{"compound": "hydroxylated anatase TiO2(001), with 4.7 terminal OH per nm²", "system": "C atom (in C9H21O3Ti; bonded to 3 H and C; one of 6 alike) of the adsorbed product of the step O-H* + Ti(OiPr)4 → O-Ti(OiPr)3* + iPrOH, coverage 0.78 per nm²", "method": "r2SCAN ΔSCF on r2SCAN+rVV10 geometries", "remark": "not checked against measurements; the real surface's full reconstruction is left out; the product may have lower forms", "core-level C 1s binding-energy shift (relative to C bonded to 3 H and C in gaseous Ti(OiPr)4) [eV]": -0.39, "initial-state part of the C 1s shift (relative to C bonded to 3 H and C in gaseous Ti(OiPr)4) [eV]": 0.49}
{"compound": "unmodified AlN (10-10) surface", "system": "ordered monolayer of the alcohol C12H26O (R-OH → RO* + H*, R = dodecyl, H* on a surface anion), 2.59 molecules per nm², 2 per cell", "method": "rev-vdW-DF2", "number of gauche defects in the tails [per cell]": 0, "mean count of surface attachment bonds [per molecule]": 1, "mean molecule–substrate oxygen–aluminum bond distance [Å]": 1.73}
{"compound": "zirconium(III) nitride", "space_group": "Fm-3m", "system": "In_Zr center", "method": "DFT (r2SCAN)", "remark": "not checked against measurements", "defect formation energy of dissolved In, chemical potentials fixed by bulk In and bulk Zr [eV]": 5.08}
{"compound": "gallium monoarsenide", "system": "V_As–S_As pair, net spin 1 μB at charge +1 and 0 μB at charge 0", "method": "HISS", "remark": "one charge is never the lowest (negative U); such values missed their lab check", "Franck–Condon shift dFC in charge state 0, from the geometry of charge state +1 [eV]": 0.43}